Simulation summary

At the HSE06 on r2SCAN geometries level, a Ga atom (bonded to 4 O; 3.41 Å from the defect) at interstitial H (charge -1; as a hydroxyl; nearest metals Ga at 2.4 Å, Ga at 2.5 Å, Ga at 2.8 Å, Ga at 3.0 Å and Ga at 3.0 Å) in amorphous Ga2O3 (remark: such values missed their lab check; a learned potential made the glass; metals trap two of the electrons; includes a lasting rearrangement of the glass) shows a quadrupole coupling C_Q of ⁷¹Ga of 9.6 MHz.
According to LAK on r2SCAN geometries, a Ga atom (bonded to 5 O at 1.87 to 2.11 Å) in amorphous In-Ga-O with In:Ga = 1:1 (defect-free, quenched sample 7) (remark: such values missed their lab check; a learned potential made the glass) has a quadrupole coupling C_Q of ⁷¹Ga of -28.4 MHz.
According to HSE06 on r2SCAN geometries, a Ga atom (bonded to 4 O; 3.07 Å from the defect) at an O vacancy (charge +2; the missing O was bonded to 1 In and 2 Zn; nearest metals Zn at 2.0 Å, Zn at 2.4 Å, In at 2.7 Å, Ga at 3.1 Å and Ga at 3.5 Å) in amorphous indium gallium zinc oxide with an atomic ratio of In:Ga:Zn = 1:1:2 (remark: such values missed their lab check; a learned potential made the glass) has a quadrupole coupling C_Q of ⁷¹Ga of 33.5 MHz.
According to r2SCAN with semicore states, a Ga atom (bonded to 5 O at 1.82 to 2.12 Å) in amorphous In-Ga-O with In:Ga = 3:1 (defect-free, quenched sample 7) (remark: such values missed their lab check; a learned potential made the glass) has a quadrupole coupling C_Q of ⁷¹Ga of 22.1 MHz.